{"compound": "Cr3 Mg1 O24 S6", "space_group": "R3, No. 146", "method": "r2SCAN+U", "single-crystal elastic constant C15 [GPa]": 1.5}